Calculated properties

[GGA-PBEsol] YSc2N3 in Immm, (001) surface, 14.7 Å film: mean distance to the nearest neighbour = 2.196 Å, distance between the film's outermost nuclei = 12.96 Å, shortest distance between two atoms = 2.127 Å
[GGA-PBE] TaC in P63mc, (11-20) surface, 8.6 Å film: mean distance to the nearest neighbour = 2.046 Å, distance between the film's outermost nuclei = 7.010 Å, shortest distance between two atoms = 2.017 Å
[GGA-PBE] B20 PtGa(001), 5.0-Å-thick slab: mean distance to the nearest neighbour = 2.530 Å, distance between the film's outermost nuclei = 3.181 Å, shortest distance between two atoms = 2.503 Å
[r²SCAN] tetragonal Na3Cl2Br(110) in I4/mmm, no. 139, 5.7-Å-thick slab: mean distance to the nearest neighbour = 2.776 Å, distance between the film's outermost nuclei = 3.220 Å, shortest distance between two atoms = 2.733 Å
[GGA-PBE] rhombohedral Pb4SnSe5(11-20) in R-3m, no. 166, 8.7-Å-thick slab: mean distance to the nearest neighbour = 2.861 Å, distance between the film's outermost nuclei = 6.526 Å, shortest distance between two atoms = 2.783 Å
[GGA-PBEsol] rhombohedral MnFe3(11-20) in R-3m, no. 166, 4.8-Å-thick slab (remark: doubtful): mean distance to the nearest neighbour = 2.291 Å, distance between the film's outermost nuclei = 3.299 Å, shortest distance between two atoms = 2.283 Å
[LDA] CdO in F-43m, (110) surface, 14.2 Å film: mean distance to the nearest neighbour = 2.137 Å, distance between the film's outermost nuclei = 12.48 Å, shortest distance between two atoms = 2.059 Å
[GGA-PBE] c-BN(110), 11.5-Å-thick slab: mean distance to the nearest neighbour = 1.535 Å, distance between the film's outermost nuclei = 10.25 Å, shortest distance between two atoms = 1.460 Å